* intact Hf–O bond near the amorphous HfO2/amorphous In2O3 interface, 2.0 Å into the amorphous HfO2 from interface 1, total charge 0, reaction: Hf-O + H2O → Hf-OH + H-O: RPBE (remark: one path at one site in one model; the bonds that change differ from those named; may include a change elsewhere in the stack; not checked against measurements) energy of the reaction-path starting point relative to the neutral site and H2O at infinite separation 1.32 eV, transition-state energy relative to the isolated neutral site and gas-phase H2O 2.40 eV, EFS relative to neutral site + H2O(g) 1.07 eV
* an O vacancy near the interface of SiO2 on Si(001) (model 2), 0.3 Å into the amorphous SiO2 from interface 1, total charge 0, reaction: Si-Si + H2O → Si-OH + H-Si: r2SCAN+rVV10 (remark: one path at one site in one model; the bonds that change differ from those named; not checked against measurements) energy of the reaction-path starting point relative to the neutral site and H2O at infinite separation -0.70 eV, transition-state energy relative to the isolated neutral site and gas-phase H2O -0.48 eV, EFS relative to neutral site + H2O(g) -2.28 eV
* a regular Hf-O bond near the interface of amorphous HfO2 on amorphous InGa3Zn2O8, 3.0 Å into the amorphous HfO2 from interface 1, total charge 0, reaction: Hf-O + H2O → Hf-OH + H-O: r²SCAN (remark: one path at one site in one model; may include a change elsewhere in the stack; the reactants have a lower arrangement; not checked against measurements) energy of the reaction-path starting point relative to the neutral site and H2O at infinite separation 0.07 eV
* O vacancy in the interfacial region of orthorhombic Hf0.5Zr0.5O2(100) on amorphous SiO2, 1.8 Å into the amorphous SiO2 from interface 1, total charge 0, reaction: Si-Si + H2O → Si-OH + H-Si: RPBE (remark: one path at one site in one model; the bonds that change differ from those named; not checked against measurements) energy of the reaction-path starting point relative to the neutral site and H2O at infinite separation 0.04 eV, transition-state energy relative to the isolated neutral site and gas-phase H2O 2.26 eV, EFS relative to neutral site + H2O(g) 0.81 eV
* O vacancy near the interface of SiO2 on Si0.75Ge0.25(001) strained to Si, 0.1 Å into the amorphous SiO2 from interface 1, total charge 0, reaction: Si-Si + H2O → Si-OH + H-Si: RPBE (remark: one path at one site in one model; not checked against measurements) energy of the reaction-path starting point relative to the neutral site and H2O at infinite separation 0.92 eV, transition-state energy relative to the isolated neutral site and gas-phase H2O 2.43 eV, EFS relative to neutral site + H2O(g) 0.05 eV
* regular Si-O bond near the interface of nitrided SiO2 on 4H-SiC(11-20), 0.7 Å into the amorphous SiO2 from interface 1, total charge 0, reaction: Si-O + H2O → Si-OH + H-O: r2SCAN+rVV10 (remark: one path at one site in one model; may include a change elsewhere in the stack; not checked against measurements) energy of the reaction-path starting point relative to the neutral site and H2O at infinite separation 0.42 eV, transition-state energy relative to the isolated neutral site and gas-phase H2O 1.66 eV, EFS relative to neutral site + H2O(g) 1.35 eV
* a regular Ga-O bond near the interface of amorphous Al2O3 on amorphous In3GaZn2O8, 0.4 Å into the amorphous Al2O3 from interface 1, total charge 0, reaction: Ga-O + H2O → Ga-OH + H-O: HSE (remark: one path at one site in one model; not checked against measurements) energy of the reaction-path starting point relative to the neutral site and H2O at infinite separation 0.05 eV, transition-state energy relative to the isolated neutral site and gas-phase H2O 0.92 eV
* normal Zn-O bond near the amorphous SiO2/amorphous InGaZnO4 interface (model 2), 0.1 Å into the amorphous SiO2 from interface 1, total charge 0, reaction: Zn-O + H2O → Zn-OH + H-O: RPBE (remark: one path at one site in one model; the start is hardly a minimum; not checked against measurements) energy of the reaction-path starting point relative to the neutral site and H2O at infinite separation 1.30 eV
* intact Al–O bond near the amorphous Al2O3/amorphous InGaZn4O7 interface, 2.9 Å into the amorphous Al2O3 from interface 1, total charge 0, reaction: Al-O + H2O → Al-OH + H-O: HSE (remark: one path at one site in one model; the bonds that change differ from those named; not checked against measurements) energy of the reaction-path starting point relative to the neutral site and H2O at infinite separation 0.52 eV, EFS relative to neutral site + H2O(g) 0.90 eV
* regular Si-O bond near the interface of HfO2/SiO2 on Si(001), 1.7 Å into the amorphous SiO2 from interface 1, the upper (001) face of Si against SiO2, total charge 0, reaction: among the atoms of Si-O + H2O, a step that breaks Hf-O and O-H and forms O-H and Si-O: RPBE (remark: one path at one site in one model; not checked against measurements) energy of the reaction-path starting point relative to the neutral site and H2O at infinite separation -0.99 eV, EFS relative to neutral site + H2O(g) 1.34 eV
* intact Ga–O bond near the amorphous Al2O3/amorphous InGa3Zn2O8 interface, 0.9 Å into the amorphous InGa3Zn2O8 from interface 2, total charge 0, reaction: Ga-O + H2O → Ga-OH + H-O: r²SCAN (remark: one path at one site in one model; the reactants have a lower arrangement; not checked against measurements) energy of the reaction-path starting point relative to the neutral site and H2O at infinite separation 0.72 eV
* regular In-O bond near the amorphous Al2O3/bixbyite In2O3(001) interface, 0.6 Å into the bixbyite In2O3 from interface 2, total charge 0, reaction: In-O + H2O → In-OH + H-O: HSE (remark: one path at one site in one model; the reactants have a lower arrangement; not checked against measurements) energy of the reaction-path starting point relative to the neutral site and H2O at infinite separation 0.69 eV
* intact Hf–O bond near the amorphous HfO2/amorphous SiO2 interface, 2.1 Å into the amorphous HfO2 from interface 1, total charge 0, reaction: among the atoms of Hf-O + H2O, a step that breaks Hf-O, Hf-O, Hf-O and O-H and forms Hf-O, Hf-O, Hf-O, Hf-O, Hf-O and O-H: HSE (remark: one path at one site in one model; not checked against measurements) energy of the reaction-path starting point relative to the neutral site and H2O at infinite separation -0.18 eV, EFS relative to neutral site + H2O(g) 1.32 eV
* intact Si–O bond near the amorphous La2O3/amorphous SiO2 interface, 2.7 Å into the amorphous SiO2 from interface 1, total charge 0, reaction: Si-O + H2O → Si-OH + H-O: RPBE (remark: one path at one site in one model; not checked against measurements) energy of the reaction-path starting point relative to the neutral site and H2O at infinite separation 1.39 eV, EFS relative to neutral site + H2O(g) -0.01 eV
* regular arsenic-arsenic bond near the interface of Al2O3 with the arsenic-terminated (001) face of GaAs, 1.0 Å into the GaAs from interface 1, the upper As-terminated (001) face of GaAs against Al2O3, total charge 0, reaction: As-As + H2O → As-OH + H-As: HISS (remark: one path at one site in one model; an end point may not be fully relaxed; not checked against measurements) energy of the reaction-path starting point relative to the neutral site and H2O at infinite separation -0.42 eV, transition-state energy relative to the isolated neutral site and gas-phase H2O 1.62 eV, EFS relative to neutral site + H2O(g) 0.93 eV
* an O vacancy near the interface of HfO2/SiO2 on Si0.75Ge0.25(001) strained to Si, 0.3 Å into the Si0.75Ge0.25 from interface 1, the upper (001) face of Si0.75Ge0.25 against SiO2, total charge 0, reaction: Si-Si + H2O → Si-OH + H-Si: HISS (remark: one path at one site in one model; not checked against measurements) energy of the reaction-path starting point relative to the neutral site and H2O at infinite separation -1.58 eV, transition-state energy relative to the isolated neutral site and gas-phase H2O 1.95 eV, EFS relative to neutral site + H2O(g) 0.03 eV
* regular Si–Si bond near the Si(001)/Si4O5N2 interface, 1.0 Å into the Si from interface 1, total charge 0, reaction: Si-Si + H2O → Si-OH + H-Si: r²SCAN (remark: one path at one site in one model; not checked against measurements) energy of the reaction-path starting point relative to the neutral site and H2O at infinite separation -0.42 eV, transition-state energy relative to the isolated neutral site and gas-phase H2O 1.65 eV, EFS relative to neutral site + H2O(g) -0.19 eV
* intact In–O bond near the amorphous Al2O3/amorphous InGaZnO4 interface, 3.3 Å into the amorphous InGaZnO4 from interface 2, total charge 0, reaction: In-O + H2O → In-OH + H-O: HISS (remark: one path at one site in one model; may include a change elsewhere in the stack; not checked against measurements) energy of the reaction-path starting point relative to the neutral site and H2O at infinite separation -0.13 eV, transition-state energy relative to the isolated neutral site and gas-phase H2O 0.37 eV
* a regular Si-Si bond near the interface of SiO2 on Si0.5Ge0.5(001) strained to Si, 1.6 Å into the Si0.5Ge0.5 from interface 1, total charge 0, reaction: among the atoms of Si-Si + H2O, a step that breaks Si-Si and O-H and forms Si-O, Si-H and Si-O: HSE (remark: one path at one site in one model; not checked against measurements) energy of the reaction-path starting point relative to the neutral site and H2O at infinite separation -0.06 eV, EFS relative to neutral site + H2O(g) 0.27 eV
* a regular As-As bond near the interface of Al2O3 on As-terminated In0.5Ga0.5As(001), 1.2 Å into the In0.5Ga0.5As from interface 2, the lower As-terminated (001) face of In0.5Ga0.5As against Al2O3, total charge 0, reaction: As-As + H2O → As-OH + H-As: r2SCAN+rVV10 (remark: one path at one site in one model; an end point may not be fully relaxed; the path dips below its start; not checked against measurements) energy of the reaction-path starting point relative to the neutral site and H2O at infinite separation -0.43 eV